Calculated properties

LuRh2 (110) contact to DyNiSb (110) | r2SCAN+rVV10 with HSE06 band edges (remark: this method failed a lab check: a barrier's change between two metals on one substrate; 4f levels left out) | n-type Schottky barrier: 0.305 eV | p-type Schottky barrier: 0.127 eV
Ti5Si4 (100) contact to BAs (111)A, lattice match 4 | r2SCAN+rVV10 with HSE06 band edges (remark: this method failed a lab check: a barrier's change between two metals on one substrate) | n-type Schottky barrier: 1.20 eV | p-type Schottky barrier: 0.553 eV